Calculations on tetragonal NaN₄ [I4₁/amd] with r2SCAN+rVV10 yield an atomic volume of 14.0 Å3/atom.
Calculations on the (001) surface of orthorhombic Hg₂ScIn₃Sn₂S₁₂ [Imm2] with r2SCAN+rVV10 yield a specific surface energy of 0.41 J m-2.
With r2SCAN+rVV10, we obtain for TlSbO2 [C2/c] a formation enthalpy of -1.21 eV/atom.
With r2SCAN, we obtain for the (0001) surface of trigonal AgTi₃S₆ [P3̄1m] a specific surface energy of 0.33 J m-2.
With r2SCAN, we obtain for the (110) surface of cubic IrCd₄ [Im3̄m] a specific surface energy of 0.87 J m-2.
With r2SCAN, we obtain for the (010) surface of monoclinic LiCaY₃GeS₄ [Cm] a specific surface energy of 0.60 J m-2.
With r2SCAN, we obtain for the (102) surface of tetragonal BaSrScGaSnO₃ [P4/nmm] a workfunction of 2.21 eV.
With r2SCAN, we obtain for CsMg4B3N6 [P-1] an atomic volume of 15.9 Å3/atom.
With r2SCAN, we obtain for MnPtAl [P63/mmc] a calculated density of 10.30 g/cm3, a formation energy with respect to competing phases of -14 meV/atom, an atomization energy per atom of 5.00 eV/atom and a density of states at the Fermi level of 0.31 per eV per atom.
Calculations on orthorhombic K₂ZnO₂ [Ibam] with r2SCAN yield an atomic volume of 16.7 Å3/atom.
Calculations on orthorhombic ordered In₀.₅Al₀.₅P [Pmc2₁] with r2SCAN+rVV10 yield a formation enthalpy of -0.53 eV/atom.
Calculations on monoclinic ordered Rb₀.₅Li₀.₅YGeS₃ [P2₁/m] with r2SCAN+rVV10 yield a shear modulus μ of 15 GPa and a tensile modulus of 38 GPa.